First-principles data

Pt$_{2}$Ni$_{3}$CuAl$_{6}$ (Cm), Ag atom occupying a Pt lattice site (next to 8 Al, 1 Cu, 4 Ni and 1 Pt), 1 in 6 by r2SCAN+SOC (remark: doubtful: it includes the strain energy of another functional's geometry) -> substitution energy 2.30 eV
Ca$_{2}$PtPd$_{3}$Si$_{4}$ (C222), Al atom occupying a Si lattice site (site 3 of 3), 1 in 12 by SOGGA (remark: doubtful: it includes the strain energy of another functional's geometry) -> substitution energy 0.40 eV
CoPtPdNi5 (P4/mmm) by r2SCAN meta-GGA -> unit cell dimension a 3.727 Å, cell parameter along the c axis 6.840 Å, ρ 11.43 g/cm^3, average nearest-neighbor distance 2.483 Å, mean interatomic distance between cobalt and its 12 nearest neighbouring atoms 2.501 Å
TiSe$_{2}$ (titanium(IV) selenide), As atom occupying a Se lattice site in a sheet, 1 in 24 by DFT (PBEsol) -> substitution energy 1.65 eV